Formula	Symmetry	Case	Method	Volume [Å³/atom]
AuCa2	I4/mmm	-	SCAN	29
AsBa2Li2P	P-6m2	-	SCAN+rVV10	26
AlGa2N4Sc	P-4m2	(110) in-plane biaxial strain of -2%	PBEsol	12
Be3CdSe2Te2	R3m	-	r2SCAN	23